DFT results

CdSn₂S₂Br₂ (space group No. 12) by r2SCAN + spin-orbit coupling => spin splitting of the valence band 0.00 meV, valence-band spin-splitting coefficient α 0.00 eV Å, conduction-band spin splitting Δ_c 0.00 meV, k-linear conduction-band spin-splitting coefficient 0.00 eV Å
C₈H₁₉ClGaN (space group No. 2) by r2SCAN + spin-orbit coupling => spin splitting of the valence band 0.00 meV, valence-band spin-splitting coefficient α 0.00 eV Å, conduction-band spin splitting Δ_c 0.00 meV, k-linear conduction-band spin-splitting coefficient 0.00 eV Å
Cs₂BaZnF₆ (space group No. 225) by r2SCAN + spin-orbit coupling => spin splitting of the valence band 0.00 meV, valence-band spin-splitting coefficient α 0.00 eV Å, conduction-band spin splitting Δ_c 0.00 meV, k-linear conduction-band spin-splitting coefficient 0.00 eV Å
Cs3Pb2Cl7 (space group I4/mmm) by r2SCAN + spin-orbit coupling => spin splitting of the valence band 0.00 meV, valence-band spin-splitting coefficient α 0.00 eV Å, conduction-band spin splitting Δ_c 0.00 meV, k-linear conduction-band spin-splitting coefficient 0.00 eV Å
CsKGeSe₃ (space group No. 12) by r2SCAN + spin-orbit coupling => spin splitting of the valence band 0.00 meV, valence-band spin-splitting coefficient α 0.00 eV Å, conduction-band spin splitting Δ_c 0.00 meV, k-linear conduction-band spin-splitting coefficient 0.00 eV Å
C₁₈H₁₈N₄O₁₀S₂ (space group No. 2) by r2SCAN + spin-orbit coupling => spin splitting of the valence band 0.00 meV, valence-band spin-splitting coefficient α 0.00 eV Å, conduction-band spin splitting Δ_c 0.00 meV, k-linear conduction-band spin-splitting coefficient 0.00 eV Å
C₂₂H₂₄CdCl₂N₈O₂S₂ (space group No. 2) by r2SCAN + spin-orbit coupling => spin splitting of the valence band 0.00 meV, valence-band spin-splitting coefficient α 0.00 eV Å, conduction-band spin splitting Δ_c 0.00 meV, k-linear conduction-band spin-splitting coefficient 0.00 eV Å
AlSnAsO₆ (space group No. 163) by r2SCAN + spin-orbit coupling => spin splitting of the valence band 0.00 meV, valence-band spin-splitting coefficient α 0.00 eV Å, conduction-band spin splitting Δ_c 0.00 meV, k-linear conduction-band spin-splitting coefficient 0.00 eV Å
C₅H₈N₄O₃ (space group No. 4) by r2SCAN + spin-orbit coupling => spin splitting of the valence band 0.00 meV, conduction-band spin splitting Δ_c 0.00 meV
KSr₂LaTe₄ (space group No. 10) by r2SCAN + spin-orbit coupling => spin splitting of the valence band 0.00 meV, valence-band spin-splitting coefficient α 0.00 eV Å, conduction-band spin splitting Δ_c 0.00 meV, k-linear conduction-band spin-splitting coefficient 0.00 eV Å
Ge₂TeSe (space group No. 166) by r2SCAN + spin-orbit coupling => spin splitting of the valence band 0.00 meV, valence-band spin-splitting coefficient α 0.00 eV Å, spin-orbit split-off energy of the conduction band 0.20 eV, conduction-band spin splitting Δ_c 0.00 meV, k-linear conduction-band spin-splitting coefficient 0.00 eV Å
In₃GaF₆ (space group No. 69) by r2SCAN + spin-orbit coupling => spin splitting of the valence band 0.00 meV, valence-band spin-splitting coefficient α 0.00 eV Å, conduction-band spin splitting Δ_c 0.00 meV, k-linear conduction-band spin-splitting coefficient 0.00 eV Å
stannite Ag₂ZnSnS₄ by r2SCAN + spin-orbit coupling => spin splitting of the valence band 0.00 meV, valence-band spin-splitting coefficient α 0.06 eV Å, conduction-band spin splitting Δ_c 0.00 meV, k-linear conduction-band spin-splitting coefficient 0.19 eV Å
Sr₈PtSi₂O₁₄ (space group No. 5) by r2SCAN + spin-orbit coupling => spin splitting of the valence band 9 meV, conduction-band spin splitting Δ_c 0.00 meV
Mg4As2O (space group I4/mmm) by r2SCAN + spin-orbit coupling => spin splitting of the valence band 0.00 meV, valence-band spin-splitting coefficient α 0.00 eV Å, conduction-band spin splitting Δ_c 0.00 meV, k-linear conduction-band spin-splitting coefficient 0.00 eV Å
orthorhombic perovskite CdHfO₃ by r2SCAN + spin-orbit coupling => spin splitting of the valence band 0.00 meV, valence-band spin-splitting coefficient α 0.00 eV Å, conduction-band spin splitting Δ_c 0.00 meV, k-linear conduction-band spin-splitting coefficient 0.00 eV Å
Cs₄AgBr₂Cl (space group No. 10) by r2SCAN + spin-orbit coupling => spin splitting of the valence band 0.00 meV, valence-band spin-splitting coefficient α 0.00 eV Å, conduction-band spin splitting Δ_c 0.00 meV, k-linear conduction-band spin-splitting coefficient 0.00 eV Å
brizziite (NaSbO₃) by r2SCAN + spin-orbit coupling => spin splitting of the valence band 0.00 meV, valence-band spin-splitting coefficient α 0.00 eV Å, conduction-band spin splitting Δ_c 0.00 meV, k-linear conduction-band spin-splitting coefficient 0.00 eV Å
K3TcH8 (space group I-42m) by r2SCAN + spin-orbit coupling => spin splitting of the valence band 0.00 meV, conduction-band spin splitting Δ_c 8 meV, k-linear conduction-band spin-splitting coefficient 0.13 eV Å
C₄H₇N₇O₄ (space group No. 2) by r2SCAN + spin-orbit coupling => spin splitting of the valence band 0.00 meV, valence-band spin-splitting coefficient α 0.00 eV Å, conduction-band spin splitting Δ_c 0.00 meV, k-linear conduction-band spin-splitting coefficient 0.00 eV Å
C₁₂H₈Cl₅NO (space group No. 2) by r2SCAN + spin-orbit coupling => spin splitting of the valence band 0.00 meV, valence-band spin-splitting coefficient α 0.00 eV Å, conduction-band spin splitting Δ_c 0.00 meV, k-linear conduction-band spin-splitting coefficient 0.00 eV Å
TlBa₂NbO₆ (space group No. 87) by r2SCAN + spin-orbit coupling => spin splitting of the valence band 0.00 meV, valence-band spin-splitting coefficient α 0.00 eV Å, conduction-band spin splitting Δ_c 0.00 meV, k-linear conduction-band spin-splitting coefficient 0.00 eV Å
Pb₃WO₆ (space group No. 14) by r2SCAN + spin-orbit coupling => spin splitting of the valence band 0.00 meV, valence-band spin-splitting coefficient α 0.00 eV Å, conduction-band spin splitting Δ_c 0.00 meV, k-linear conduction-band spin-splitting coefficient 0.00 eV Å
CaIn₂SnCl₆ (space group No. 146) by r2SCAN + spin-orbit coupling => spin splitting of the valence band 0.00 meV, conduction-band spin splitting Δ_c 16 meV, k-linear conduction-band spin-splitting coefficient 0.09 eV Å
InSbSe (space group No. 6) by r2SCAN + spin-orbit coupling => spin splitting of the valence band 30 meV, valence-band spin-splitting coefficient α 0.46 eV Å, conduction-band spin splitting Δ_c 26 meV, k-linear conduction-band spin-splitting coefficient 0.54 eV Å
KCO₂N₆ (space group No. 2) by r2SCAN + spin-orbit coupling => spin splitting of the valence band 0.00 meV, valence-band spin-splitting coefficient α 0.00 eV Å, conduction-band spin splitting Δ_c 0.00 meV, k-linear conduction-band spin-splitting coefficient 0.00 eV Å
In₂SiF₆ (space group No. 69) by r2SCAN + spin-orbit coupling => spin splitting of the valence band 0.00 meV, valence-band spin-splitting coefficient α 0.00 eV Å, conduction-band spin splitting Δ_c 0.00 meV, k-linear conduction-band spin-splitting coefficient 0.00 eV Å
C14H10N6O4Zn (space group Cc) by r2SCAN + spin-orbit coupling => spin splitting of the valence band 0.00 meV, conduction-band spin splitting Δ_c 0.00 meV
KAlO₂ (space group No. 61) by r2SCAN + spin-orbit coupling => spin splitting of the valence band 0.00 meV, valence-band spin-splitting coefficient α 0.00 eV Å, conduction-band spin splitting Δ_c 0.00 meV, k-linear conduction-band spin-splitting coefficient 0.00 eV Å
rhombohedral LiZr₂(PO₄)₃ by r2SCAN + spin-orbit coupling => spin splitting of the valence band 0.00 meV, valence-band spin-splitting coefficient α 0.00 eV Å, conduction-band spin splitting Δ_c 0.00 meV, k-linear conduction-band spin-splitting coefficient 0.00 eV Å
Li₂InBr₃ (space group No. 115) by r2SCAN + spin-orbit coupling => spin splitting of the valence band 37 meV, conduction-band spin splitting Δ_c 0.00 meV
Bi2S3 (space group C2/m) by r2SCAN + spin-orbit coupling => spin splitting of the valence band 0.00 meV, valence-band spin-splitting coefficient α 0.00 eV Å, conduction-band spin splitting Δ_c 0.00 meV, k-linear conduction-band spin-splitting coefficient 0.00 eV Å